Computed values

With DFT (PBEsol), we obtain for the polar Pca2₁ phase of ZrO2 doped with C on 3.12% of anion sites and compensated by vacancies on 3.12% of O sites (mechanically free, Zr32C2O60 cell, monodomain, long axis as 1, polarization as 3, sign of P taken from the fluorite reference) (remark: not checked against measurements) a stiffness tensor element c44 of 68 GPa, a stiffness tensor element c55 of 70 GPa and a stiffness tensor element c66 of 98 GPa.

Calculations on HfO2:(Ca,Ta) in the polar Pca2₁ phase, on 6.25% and 12.5% of cation sites respectively (zero external stress, one Hf26Ta4Ca2O64 SQS supercell, one domain, index 1 for the long axis and 3 for the polar axis, pointing along P relative to fluorite) with DFT (PBEsol) (remark: not checked against measurements) yield a stiffness tensor element c44 of 81 GPa, a stiffness tensor element c55 of 80 GPa and a stiffness tensor element c66 of 120 GPa.

Calculations on polar orthorhombic Hf0.25Zr0.75O2 (space group 29) with a cation-site Ti fraction of 6.25% (zero external stress, one Zr23Hf7Ti2O64 SQS supercell, one domain, index 1 for the long axis and 3 for the polar axis, pointing along P relative to fluorite) with r²SCAN+rVV10 (remark: not checked against measurements) yield a stiffness tensor element c44 of 87 GPa, a stiffness tensor element c55 of 82 GPa and a stiffness tensor element c66 of 125 GPa.